Simulation summary

naquite (iron monosilicide), -1.6% uniaxial strain along [111] / SevenNet-0 (machine-learned potential) / atomic volume 11 Å^3/atom
Li3Ru3PdO8 (#166) / LDA+U / magnetic moment per atom 0.2 μ_B/atom
ZrHf3O8 (Pmmm) / HSE06@PBE / calculated electronic band gap 5.6 eV
tantalum disulfide, ultrathin sheet, +1% biaxial strain in its plane / PBEsol / electron work function 6.0 eV